Calculated properties

[a mean-field microkinetic model on r2SCAN+rVV10//rev-vdW-DF2 (worse than guessing on published processes)] thermal ALD of Rh on Rh(211) from Rh(acac)3, then O3, doses: 10 Pa for 2 s then 100 Pa for 10 s, with 5 s purges, acac: acetylacetonate (remark: this model missed its lab check; every site acts as a step edge in the model; the model has no sink for the precursor's carbon, so any that stays limits growth; crowding rests on a rough rule; saturation is unsure, as dense layers rebuild the surface; the slab's lower magnetic state isn't used; no growth of Rh, with solid RhO2 favoured; that may be false, as this functional puts deposition too far uphill): net Rh loading per cycle at T = 100 °C = 0.00 atoms/nm²
[a mean-field microkinetic model on RPBE//rev-vdW-DF2 (worse than guessing on published processes)] thermal ALD of RhSi on Si-terminated MnP-type RhSi(011) (b < a < c) using [RhCl(CO)₂]2 followed by Si₂H₆, doses: 10 Pa for 2 s then 100 Pa for 10 s, with 5 s purges (remark: this model missed its lab check; growth from the precursor alone may be false; the model has no sink for the precursor's carbon, so any that stays limits growth; some by-products' volatility is assumed; saturation is unsure, as dense layers rebuild the surface; self-limited growth; the amount may depend on the film's assumed reach): net Rh loading per cycle at T = 200 °C = 7.8 atoms/nm², net Si loading per cycle at T = 200 °C = 7.8 atoms/nm², net Rh loading per cycle at T = 300 °C = 11 atoms/nm², net Si loading per cycle at T = 300 °C = 12 atoms/nm², net Rh loading per cycle at T = 400 °C = 16 atoms/nm², net Si loading per cycle at T = 400 °C = 18 atoms/nm²